First-principles data

With HSE06 + SOC, we obtain for electrons in K2(OH)Br (P21/m) a maximum power factor divided by relaxation time at 300 K of 2.7 ×10¹⁰ W/(m K² s), a maximum power factor divided by relaxation time at 600 K of 7.5 ×10¹⁰ W/(m K² s) and a maximum power factor divided by relaxation time at 900 K of 14 ×10¹⁰ W/(m K² s).